When CoPZr (F-43m) is calculated with DFT (r2SCAN), the effective mass of electrons is 2.54 mₑ. When Ca3NSb (Pm-3m) (-1% biaxial strain in the (111) plane) is calculated with DFT (r2SCAN), the effective mass of electrons is 0.20 mₑ. We ran DFT (r2SCAN) on AlBP2 (P3m1) (+1% biaxial strain in the (11-20) plane, other dimensions held) and found that its effective mass of electrons is 0.29 mₑ. We ran optB86b-vdW on cristobalite-type BO4P (I-4) (+1.5% biaxial strain in the (001) plane) and found that its effective mass of electrons is 0.58 mₑ. When zincblende Si0.5Ge0.5 is calculated with DFT (PBE), the effective mass of electrons is 0.27 mₑ. When MgO (Fm-3m) (+1.5% shear strain between [001] and [110]) is calculated with DFT (PBEsol), the effective mass of electrons is 0.34 mₑ. When Pb3Se2Te (P-3m1) is calculated with DFT (PBEsol) (remark: doubtful), the effective mass of electrons is 0.11 mₑ. When Al2As3In (P3m1) is calculated with PBEsol+D3(BJ), the effective mass of electrons is 0.07 mₑ. When CdSSeZn (P3m1) is calculated with GLLB-SC, the effective mass of electrons is 0.14 mₑ. When defect chalcopyrite ZnGa2S4 (I-4) (on the lattice of CdGa2S4) is calculated with BLYP+D3(BJ), the effective mass of electrons is 0.22 mₑ. We ran DFT (r2SCAN) on ScInN2 (R-3m) (+5.4% shear strain between [0001] and [1-100]) and found that its effective mass of electrons is 0.70 mₑ. We ran r2SCAN+D3(BJ) on rocksalt SeSr (-2.4% uniaxial strain along [110], other dimensions held) (remark: doubtful) and found that its effective mass of electrons is 0.38 mₑ. We ran DFT-LDA on chalcopyrite GaLiTe2 (at 0.5 GPa) and found that its effective mass of electrons is 0.45 mₑ. When zinc-blende CdTe (F-43m) is calculated with DFT (PBE), the effective mass of electrons is 0.05 mₑ. Experimentally, CdTe (F-43m) has an electron mass of 0.11 m_e (298 K). When Au2S (Pn-3m) (at 4 GPa) is calculated with DFT (PBEsol), the effective mass of electrons is 0.16 mₑ. When Cd2HgSSe2 (I-4m2) is calculated with PBEsol+D3 (remark: doubtful: the gap is so narrow that the bands may be inverted), the effective mass of electrons is 0.03 mₑ. When rocksalt CsF (Fm-3m) (at 2 GPa) is calculated with DFT (PBEsol), the effective mass of electrons is 0.57 mₑ. When ScGaN2 (R-3m) (at 16 GPa) is calculated with TASK, the effective mass of electrons is 0.48 mₑ. We ran DFT (r2SCAN) on AgCl6Cs2Sb double perovskite (Fm-3m) (at 6 GPa) and found that its effective mass of electrons is 0.36 mₑ. We ran revTPSS on rock-salt MgS (Fm-3m) (at 10 GPa) and found that its effective mass of electrons is 0.35 mₑ. We ran PBE+D3 on CGe (R-3m) (+2.4% uniaxial strain along [0001], other dimensions held) and found that its effective mass of electrons is 0.29 mₑ. We ran r2SCAN+D3(BJ) on GaHSiSr (P3m1) (-1% biaxial strain in the (0001) plane) and found that its effective mass of electrons is 0.29 mₑ. We ran revTPSS on zincblende GaP (F-43m) (-0.8% biaxial strain in the (001) plane) and found that its effective mass of electrons is 0.30 mₑ. Experiment gives GaP (F-43m) an electron mass of 0.25 m_e (n-type, cyclotron mass, B along [100], pulsed-field cyclotron resonance). We ran DFT (r2SCAN) on BGaP2 (P3m1) and found that its effective mass of electrons is 0.31 mₑ.